Simulation summary

* tetragonal Mn2Pt3 in I4/mmm: PBEsol+SOC (remark: not the ground state) magnetic moment 1.6 μB/atom
* monoclinic Ca2Sn3O8 in C2/m, [010] axis strained by +2%, remaining dimensions unchanged: rigid-ion Morse (force field) E(ε) − E(0) 3.971 meV atom⁻¹, uniaxial stress σ (positive in tension) 4.501 GPa
* rhombohedral Zr2TiS3Se3 in R3: r2SCAN effective mass of electrons 0.67 m₀
* rhombohedral YCrO3 in R-3c: PBEsol+SOC (remark: not the ground state) highest spin magnetic moment among all atomic sites 2.705 μ_B, largest orbital moment magnitude on any atom 0.031 μ_B; vs measured: YCrO3 (orthorhombic perovskite, Pnma): ordered moment 3 μB (for Cr, neutron diffraction)
* monoclinic NaHS in P21/m: HISS+SOC calculated bandgap 5.0 eV
* hexagonal ZrW2C in P63/mmc: LDA N(E) within ~0.2 eV of EF 0.758 states/eV per atom
* 4H-Ge in P63/mmc, input structure in space group P63/mmc: PET-OMAD-S (machine-learned potential) orientation-averaged phonon thermal conductivity at 300 K 29.12 W/m-K, lattice thermal conductivity perpendicular to the c axis at 300 K 29.77 W/m-K, κL,c(300 K) 27.81 W/m-K, Tr(κL)/3 at 300 K with zero isotopic mass variance 31.88 W/m-K; vs measured: Ge (Fd-3m): thermal conductivity 59.9 W/(m K) (near room temperature), thermal conductivity 59 W/(m K) (300 K), thermal conductivity 0.63 W/(cm K)
* monoclinic ordered Al0.5Ga0.5NbO4 in Cm: PET-MAD-S 1.6 (machine-learned potential) volume 12 Å³/atom
* tetragonal Ba2HfS4 in I4/mmm: PBEsol (remark: without LO-TO splitting) maximum zone-center phonon frequency (no LO-TO splitting) 374 cm^-1
* rhombohedral Mg3AlGaS6 in R3m: r2SCAN effective mass of electrons 0.40 m₀
* trigonal LaSnSbO6 in P312: mTASK effective mass of electrons 0.60 m₀
* monoclinic ordered Sn0.5Ge0.5Se2 in C2: r2SCAN total (electronic + ionic) dielectric constant 10